InP, complex of Se replacing P and the P vacancy, charge +1, spin 1/2, about C1 symmetry, nucleus: In with 3 P at 2.56 to 2.62 Å and 1 In at 3.29 Å, 4.1 Å from the atom with the most spin by r2SCAN on HSE06 geometries (remark: this charge is never the stable one) => Voronoi atomic spin population ρ 0.185 electrons
InF₃ + SiH₂Cl₂ → InHF₂ + SiHCl₂F (gas-phase ligand exchange) by CCSD(T)//ωB97X-D3(BJ) (remark: not checked against measurements; its basis overbinds saddles with such heavy atoms, so the barrier is probably too low) => enthalpy of activation at 298 K (singlet pathway, from separated reactants) -10.3 kJ/mol
initially bare Ru(10-10), then modified (added O: 13.1 per nm²), recoil ejection of RuO from the surface, kick along the outward normal to the group RuO as a whole with ligands that it shared with its neighbours, which has 8 Ru-Ru, 2 Ru-O and 2 O-Ru bonds to the surface and whose Ru lies 1.59 Å below the highest atom, 0.92 nm² cell at 0 K by r2SCAN meta-GGA => pre-kick average length of its Ru-Ru surface bonds 2.69 Å, mean ruthenium-oxygen bond length to the surface before the kick 1.98 Å, mean oxygen-ruthenium bond length to the surface before the kick 2.00 Å, Ru-O bond distance internal to the group, pre-kick 1.98 Å, net Bader charge on the group before the kick 0.04 e, net atomic charge from Bader analysis of the Ru atom about to be kicked 0.77 e
the aqueous conversion of [Y(C6H4O2)(OH)(H2O)5] (dodecahedral, singlet, ligand bound by 2 phenolic O) to [Y(C6H4O2)(OH)(H2O)5] (square antiprismatic, singlet, ligand bound by 2 phenolic O), ligand, in any protonation state: catecholate by ωB97M-V/SMD//B3LYP-D4 with 12 explicit outer waters and a learned potential's vibrations (remark: not checked against measurements; unsure by about 10 kJ/mol) => standard Gibbs energy change at 25 °C 8.0 kJ/mol
the gas-phase abstraction SiH2I2 + Br → SiHI2 + HBr by PW6B95-D3(BJ)//ωB97X-D3(BJ) => reaction enthalpy ΔHr (298 K) -7.5 kJ/mol
zinc-blende GaAs [F-43m], W on Ga's site, charge +1, spin 1, about Td symmetry, nucleus: Ga with 4 As at 2.45 to 2.49 Å, 4.04 Å from the atom with the most spin, mean of 12 alike by HSE06 hybrid DFT => Voronoi atomic spin population ρ 0.021 electrons, s-projected spin magnetization within the atom's PAW sphere 0.007 electrons, PAW-sphere p spin population of the atom 0.015 electrons
acetic acid adsorbed on bare Ge(111), with adatoms and rest atoms (2×2), adsorbed without dissociation, 0.60/nm² by HSE06-D3//r2SCAN+rVV10 (remark: the same calculation in r2SCAN+rVV10 missed its lab check; at best metastable, as a reacted form is lower in r2SCAN+rVV10) => ΔE_ads (negative means binding) -0.51 eV
TaN [P-6m2], S migration by the interstitial mechanism, at rest S takes a site of N and pushes that atom out, in the fastest direction, within the (001) plane by r2SCAN + harmonic transition-state theory (remark: not checked against measurements; the small cell strains the interstitial, raising its energy; the small cell strains the saddle, raising its energy; a lower path may have been missed; most of the impurity would be trapped at vacancies, so a measured diffusivity would be lower) => log₁₀ D (D in m²/s) at 100 °C -73.5, log₁₀ D (D in m²/s) at 400 °C -43.8, log₁₀ D (D in m²/s) at 800 °C -30.0, diffusion activation energy Q (from the slope of the Arrhenius plot at 400 °C) 4.93 eV, log10 D0 (D0 in m²/s, T = 400 °C) -6.8
amorphous In-Ga-Zn oxide (In:Ga:Zn = 2:3:1), O atom (bonded to 3 In and 1 Zn; 2.88 Å from the defect) at interstitial H (charge -1; as H on metal; nearest metals Ga at 1.9 Å, In at 1.9 Å, Ga at 3.0 Å, Ga at 3.2 Å and Ga at 3.3 Å) by LAK on r2SCAN geometries (remark: such values missed their lab check; a learned potential made the glass; usually not the lowest form at this charge) => ¹⁷O quadrupole coupling constant (C_Q) -3.03 MHz
clean (110) face of GaSb, reaction Ga(C2H5)3(g) → Ga(C2H5)2* + C2H5* (dissociative adsorption; Ga(C2H5)2 goes to the Sb atom and C2H5 to the Ga atom) at two bonded surface atoms (bare Ga and bare Sb), 1.58 nm² surface cell by HSE06-D3(BJ)//r2SCAN+rVV10 (remark: not checked against measurements) => reactant adsorption energy (negative if bound) -1.40 eV, reaction energy ΔE, separated reactants → product -1.77 eV
Ag atom occupying an Pd site in amorphous Pd₈₀Si₂₀, average over sites by r2SCAN meta-GGA (remark: not checked against measurements; a learned potential made the glass; only 2 sites gave a value; sites were chosen for an easy hop of the host's atom) => migration barrier into a neighboring Pd vacancy 0.23 eV
amorphous Al₂O₃ film on amorphous SiO₂, Al atom (bonded to 4 O at 1.71 to 1.83 Å; 3.0 Å from the defect's centre; 5.4 Å into the amorphous Al2O3 from the interface) at an O vacancy (charge 0; 5.2 Å into the amorphous Al2O3 from the interface) in a stack by r2SCAN ΔSCF on HSE06 geometries (remark: atoms' shifts narrowly missed their lab check; one small model of the interface; the frozen core made Al's shifts 12% off in test molecules) => Al 2p core-level shift with respect to the mean binding energy in the interior of a-Al₂O₃ without the defect 0.30 eV
MgO, complex of B replacing Mg and Na replacing Mg, charge +1, spin 1/2, about C1 symmetry, nucleus: Mg with 6 O at 2.02 to 2.12 Å, 2.11 Å from the atom with the most spin by PBEsol on HSE06 geometries => Voronoi atomic spin population ρ 0.003 electrons
Si_2O≡Si• dangling bond with added OH, near the HfSiO₄/Si(001) interface, 0.7 Å into the silicon from its upper (001) interface with HfSiO₄ (interface 1) by HSE06 hybrid DFT (remark: one site in one model; the site was built around H, so may be tight; a lower structure may be missing; not checked against measurements) => energy of the passivation reaction with O₂ and H₂ molecules as atom reservoirs, Fermi level at the mid-gap of Si, exothermic < 0 -4.52 eV, passivation energy with H₂O, releasing 1/2 H₂ (negative if exothermic, Fermi level at Si midgap) -1.91 eV
surface reaction BOC(CH₃)(CHC(CH₃)(O))(ads) → acac(ads) + B(ads) on Ir(100), acac: acetylacetonate by optB88-vdW//rev-vdW-DF2 (remark: not checked against measurements) => reaction energy E_rxn, non-interacting separate adsorbates 0.19 eV
dissociation of adsorbed SiI₂OCH(CH₃)₂ into adsorbed SiIOCH(CH₃)₂ and I on the Si/Ti-terminated Ti₅Si₃(0001) surface by r2SCAN+rVV10//rev-vdW-DF2 (remark: the same calculation in rev-vdW-DF2 missed its lab check; run without spin, with rev-vdW-DF2's change with spin added; the program warned about an electronic state; the barrier may be far too high, as the path may not begin at the reactant's lowest pose) => intrinsic activation energy of the surface step, from the adsorbed reactant 0.64 eV